[r2SCAN meta-GGA] CdO(110) surface [F-43m], film 9.0 angstroms in thickness: mean distance to the closest neighbouring atom = 2.153 Å, slab thickness between the outermost nuclei = 7.221 Å, shortest interatomic distance d_min = 2.088 Å
[HSE06 hybrid DFT] Pb6S5Se [P-3m1]: calculated bandgap = 0.73 eV
[DFT-LDA] AlN(10-10) surface, film 5.4 angstroms in thickness: calculated bandgap = 2.66 eV; vs observed: bulk AlN (adamantine, P63mc): band gap = 6.2 eV (300 K)
[AM05] VNiSi(110) surface [F-43m], film 3.8 angstroms in thickness: work function = 4.15 eV
[revTPSS] In5AlN6 [Cm], tin substitutional on indium (Sn(In)) (site 4 of 5), sublattice concentration 1/15: calculated gap between the highest occupied and lowest unoccupied levels = 0.000 eV
[DFT (PBE)] LaY(11-20) surface [R3m], film 5.5 angstroms in thickness: E_surf = 0.92 J/m²
[PET-MAD-S 1.6 (machine-learned potential)] In2Ga2AsPSb2 [Cm]: bulk elastic modulus = 52 GPa
[DFT (PBE)] FeCo2, thin (0001)-oriented layer, ~12 Å thick ({111} of the parent cubic lattice): magnetic moment = 1.94 Bohr magnetons per atom